Computed values

Calculations on an O atom (bonded to 2 Ga and 1 Zn; 2.47 Å from the defect) at an O vacancy (charge +2; the missing O was bonded to 1 In and 3 Ga; nearest metals Ga at 2.2 Å, In at 2.3 Å, Ga at 2.5 Å, Ga at 2.6 Å and Ga at 3.0 Å) in non-crystalline In–Ga–Zn oxide with [In]:[Ga]:[Zn] = 1:3:2 with LAK on r2SCAN geometries (remark: such values missed their lab check; a learned potential made the glass) yield a quadrupole coupling C_Q of ¹⁷O of -5.37 MHz. Calculations on the gas-phase dissociative ionization e⁻ + PdCp(OH) → PdCp⁺ + OH + 2 e⁻ with B2GP-PLYP-D3(BJ)//ωB97X-D3(BJ) (remark: not checked against measurements; a ground state's spin is unsure) yield a thermochemical threshold energy at 0 K of 9.46 eV. Calculations on an ordered alloy with phosphorus at a site fraction x = 1/8 on the nitrogen sublattice of AlN in P6_3mc, #186 (wurtzite phase, neutral Al8N7P cell with P3m1 symmetry, sheared on the (10-10) plane in the [-12-10] direction, all other stresses relaxed to zero) with DFT (r2SCAN) yield a true shear stress (at 1.4% shear strain) of 1.54 GPa, a true shear stress (at 3.5% shear strain) of 3.81 GPa, a true shear stress (at 7% shear strain) of 7.37 GPa, a true shear stress (at 10.5% shear strain) of 10.5 GPa, a true shear stress (at 14% shear strain) of 12.8 GPa and a true shear stress (at 17.5% shear strain) of 13.9 GPa. Calculations on a Si dangling bond (backed by three Si, a centre of the Pb family) near the interface of SiO2 on Si(110) (model 2) (1.2 Å into the Si from interface 1) with hybrid DFT (HSE06) (remark: one site in one model) yield a net spin moment (charge state 0) of 1 μB, a length of the Si atom's shortest bond, to Si (charge state 0) of 2.357 Å, an intrinsic atomic orbital (IAO) charge of the Si atom (charge state 0) of -0.11 e and a largest Hirshfeld spin of one atom, on Si (charge state 0) of 0.56 μB. With rev-vdW-DF2, we obtain for Si2H6 on (CH3)3CN-precovered Mo(110) (2.9 (CH3)3CN/nm²) (periodic surface cell of 1.75 square nanometres) (remark: this method missed its lab check on clean surfaces; it may split as it lands) an adsorption energy (negative if bound) of -0.32 eV. With r2SCAN+rVV10//rev-vdW-DF2, we obtain for H scission step BH2OC(CF3)(CHC(CF3)(O))* → BHOC(CF3)(CHC(CF3)(O))* + H* on the (111) facet of Cu (remark: the same calculation in rev-vdW-DF2 missed its lab check) an activation barrier from the adsorbed reactant of 0.28 eV and an energy of the transition state relative to the gas-phase reactant of -0.67 eV. With hybrid DFT (HSE06), we obtain for interstitial Si in diamond cubic Si in Fd-3m (charge -1, spin 1/2, about C2v symmetry, nucleus: Si with 4 Si at 2.36 Å, 5.37 Å from the atom with the most spin, mean of 4 alike) (remark: probably depends on the cell's size; sensitive to the k-mesh; the isotropic part lacks core polarization) an isotropic ²⁹Si hyperfine coupling a of -6.83 MHz and an axial ²⁹Si hyperfine coupling b (A∥ = a + 2b) of -0.20 MHz. Calculations on an isolated pair of neutral P and Sn atoms (lowest electronic state found, relative to the separate atoms) with scalar-relativistic PBE0 (remark: not checked against measurements) yield an interaction energy (0.25 Å apart) of 7999.2 eV, an interaction energy (0.3 Å apart) of 5335.6 eV, an interaction energy (0.35 Å apart) of 3693.5 eV, an interaction energy (0.4 Å apart) of 2595.0 eV, an interaction energy (0.45 Å apart) of 1872.7 eV and an interaction energy (0.5 Å apart) of 1386.9 eV. With r2SCAN+rVV10, we obtain for a single Mo adatom on Ru(0001) with 0.25 ML Au substituted into the top layer (remark: not checked against measurements; the slab's magnetism may be an artefact; the added element's arrangement is assumed) a hopping diffusion barrier in the easiest direction of 1.796 eV and a barrier for exchange with a surface atom of 2.154 eV. With LAK with a full core hole on r2SCAN geometries, we obtain for an O atom (neighbours Ga at 1.91 Å (which has 4 O), Zn at 1.93 Å (4 O), Zn at 1.95 Å (4 O), Zn at 2.00 Å (3 O)) in non-crystalline In–Ga–Zn oxide with [In]:[Ga]:[Zn] = 1:1:4 (melt-quench model no. 1, without defects, 1 eV smearing, energy calibration from the experimental ZnO peak position) (remark: not checked against measurements; a learned potential made the glass) a peak cross-section of the O K-edge absorption (1st of 4 peaks) of 1.20 Mb, a peak cross-section of the O K-edge absorption (2nd of 4 peaks) of 0.88 Mb, a peak cross-section of the O K-edge absorption (3rd of 4 peaks) of 0.90 Mb and a peak cross-section of the O K-edge absorption (4th of 4 peaks) of 0.43 Mb. Calculations on a surface W atom (bonded to 10 W, and to O of the adsorbate; 0.1 Å above the adsorbate-free surface's top heavy atom; one of 2 alike) beside intact adsorbed CO2 on pristine W(110) (areal coverage of 0.88 per square nanometer) with RPBE ΔSCF on r2SCAN+rVV10 geometries (remark: its lab check passed, but had no case like this; at best metastable, as a reacted form is lower) yield a core-level W 4f7/2 binding energy (from the Fermi level, calibrated to one measured line) of 31.38 eV and a core-level W 4f7/2 binding-energy shift (relative to the substrate's own line) of -0.01 eV. Calculations on IrPdB in Fdd2 (r2SCAN structure, axes c < a < b) with DFT (r2SCAN) yield a ballistic conductance per area (across the (001) plane) of 0.498 ×10¹⁵ S/m², a ballistic conductance per area (across the (100) plane) of 0.486 ×10¹⁵ S/m², a ballistic conductance per area (across the (010) plane) of 0.331 ×10¹⁵ S/m², a ballistic conductance per area (across the (110) plane) of 0.443 ×10¹⁵ S/m², a ballistic conductance per area (across the (101) plane) of 0.486 ×10¹⁵ S/m² and a ballistic conductance per area (across the (011) plane) of 0.462 ×10¹⁵ S/m². With binary-encounter-Bethe (BEB) theory on Hartree-Fock orbitals with an ωB97M-V threshold, we obtain for gaseous Sn(tBu)(NMe2)3 (name: (tert-butyl)tris(dimethylamido)tin) (remark: not checked against measurements) an electron-impact ionization rate coefficient (Maxwellian electrons, kT = 2 eV) of 1.5e-15 m³/s, an electron-impact ionization rate coefficient (Maxwellian electrons, kT = 3 eV) of 9.2e-15 m³/s, an electron-impact ionization rate coefficient (Maxwellian electrons, kT = 5 eV) of 5.2e-14 m³/s and an electron-impact ionization rate coefficient (Maxwellian electrons, kT = 10 eV) of 2.6e-13 m³/s. With HSE06 on r2SCAN+rVV10 geometries, we obtain for wurtzite-type ZnO with beryllium substituted on 25% of the cation sites ((0001)-oriented film at -3% biaxial strain, single Zn36Be12O48 special quasirandom structure) (remark: this method missed its lab check) a computed band gap (counting any defect levels) of 3.39 eV. With harmonic transition-state theory on r2SCAN+rVV10//rev-vdW-DF2, we obtain for the reaction CHCHCCHC* + O* → CCHCCHC* + OH* on Rh(111) (remark: the same calculation in rev-vdW-DF2 missed its lab check on barriers; the slab's lower magnetic state isn't used) a log10 of the forward rate constant in s⁻¹ (200 °C, per site at unit coverages) of -4.5, a log10 of the forward rate constant in s⁻¹ (300 °C, per site at unit coverages) of -1.4, a log10 of the forward rate constant in s⁻¹ (400 °C, per site at unit coverages) of 0.8 and a log10 of the backward rate constant in s⁻¹ (300 °C, per site at unit coverages) of 2.7. With PBE0-D3(BJ) on r2SCAN+rVV10 geometries, we obtain for one CH4 molecule in OSG (SiCOH) with a Si-CH2-Si to Si-O-Si ratio of 1:3 (Si32C16O48H32 cell) (most stable location in one simulation box, center-to-nearest-atom distance in undisturbed glass: 2.5 Å, shortest H···H contact: 2.32 Å) (remark: not checked against measurements; the glass is a bond-switching model) a solution energy (from the free gas, negative if bound) of -0.31 eV. With DFT (LDA), we obtain for polar orthorhombic (Pca21) ZrO2 with Se on 1.56% of the anion sites (no external stress, supercell composition Zr32O63Se) (remark: not checked against measurements) a mean optical permittivity of 5.68. Calculations on the aqueous equilibrium [FeCl3(H2O)2]⁻ + Cl⁻ ⇌ [FeCl4]²⁻ + 2 H2O with ωB97M-V/SMD//B3LYP-D4 with no outer waters (remark: this method missed its lab check; the method's mean absolute error on like measurements is 8.1 log units) yield a log10 of the binding constant at 25 °C of 5.2 and a standard Gibbs energy of reaction at 25 °C of -29.6 kJ/mol. With hybrid DFT (HSE06), we obtain for ZrO2 with the monoclinic P21/c structure and 25% cationic substitution by Sn (zero stress, one Zr24Sn8O64 special quasirandom structure (SQS)) (remark: not checked against measurements) a computed band gap (counting any defect levels) of 5.09 eV. With ωB97X-D3(BJ), we obtain for gaseous PtOF⁻ (triplet, anion of: fluorooxoplatinum) a Pt-O distance of 1.761 Å, a Pt-F distance of 1.954 Å and a F-Pt-O angle of 180 degrees. Calculations on an indium-for-zinc substitution neighboring a nitrogen-for-oxygen substitution in B4 OZn (charge 0, atom: N with 3 Zn at 1.93 Å and 1 In at 2.04 Å, part of the defect) with r2SCAN ΔSCF (remark: such values missed their lab check) yield a core-level N 1s binding-energy shift (relative to N on O's site at charge -1) of 0.92 eV, an initial-state part of the N 1s shift (relative to N on O's site at charge -1) of 0.93 eV and a final-state (screening) part of the N 1s shift (relative to N on O's site at charge -1) of -0.01 eV. With hybrid DFT (HSE06), we obtain for near-interfacial V_O defect with one S atom added, a-HfO2 on a-InGa3Zn2O8 (a-InGa3Zn2O8 side of interface 1, d = 0.7 Å) (remark: one site in one model; its depth differs with its charge; this method missed its lab check) an isotropic S-33 hyperfine coupling of the atom with the most spin (charge state +3) of 35.0 MHz. With DFT (r2SCAN), we obtain for GaAs (F-43m) with Sn on 3.7% of the Ga sites (8.1×10²⁰ cm⁻³) (periodic array of neutral dopants, at the undoped r2SCAN lattice, no spin-orbit coupling) (remark: not checked against measurements; the sampled k-points may miss some valleys) a Fermi level above the conduction band edge (undoped host with as many electrons in jellium) of 0.776 eV. Calculations on a Zn atom (bonded to 4 O; 3.82 Å from the defect) at an O vacancy holding one H (charge -1; as H on metal; the missing O was bonded to 2 In, 1 Ga and 1 Zn; nearest metals Zn at 1.9 Å, Ga at 2.0 Å, In at 2.1 Å, In at 2.4 Å and Ga at 3.4 Å) in non-crystalline In–Ga–Zn oxide with [In]:[Ga]:[Zn] = 3:1:2 with DFT (r2SCAN) (remark: such values missed their lab check; a learned potential made the glass; it may ionize in a larger cell; metals trap two of the electrons, and in HSE06 such forms are almost never as stable as charge +1) yield a quadrupole coupling C_Q of ⁶⁷Zn of -19.9 MHz and a field-gradient asymmetry η of 0.32.